r²SCAN+D3(BJ) predicts that BiBrCdS2 (space group C2/m) (remark: doubtful: it includes the strain energy of another functional's geometry) has a formation enthalpy of -0.8 eV atom⁻¹. optB88-vdW gives As2Cl2InTa (space group Pm) a formation enthalpy of -0.5 eV atom⁻¹. DFT-PBE predicts that B2 CoGa (space group Pm-3m) has a formation enthalpy of -0.3 eV atom⁻¹. In the lab, it shows a formation enthalpy of -71 kJ/mol (B2). DFT-PBE gives ordered AlP0.75As0.25 (space group Amm2) a formation enthalpy of -0.6 eV atom⁻¹. DFT-PBE predicts that Li2MnCr3O8 (space group P63mc) has a formation enthalpy of -2.0 eV atom⁻¹. DFT-PBEsol predicts that RuCuAl4 (space group Cmmm) has a formation enthalpy of -0.4 eV atom⁻¹. PBE+D3(BJ) gives Cu2FI (space group P3m1) (remark: doubtful: it includes the strain energy of another functional's geometry) a formation enthalpy of -0.4 eV atom⁻¹. r²SCAN+D3(BJ) predicts that ordered W0.25Mo0.75Te2 (space group Pm) has a formation enthalpy of -0.2 eV atom⁻¹. PET-OMat-S (machine-learned potential) predicts that N5Ti8 (space group P-4m2) has a formation enthalpy of -1.5 eV atom⁻¹. MACE-MPA-0 (machine-learned potential) predicts that HfTi3Si3Ge (space group Pm) has a formation enthalpy of -0.7 eV atom⁻¹. rSCAN gives HfSnSi2O8 (space group Immm) (remark: doubtful: it includes the strain energy of another functional's geometry) a formation enthalpy of -2.7 eV atom⁻¹. DFT-PBEsol predicts that SnGeSiN4 (space group I212121) (remark: doubtful) has a formation enthalpy of -0.4 eV atom⁻¹.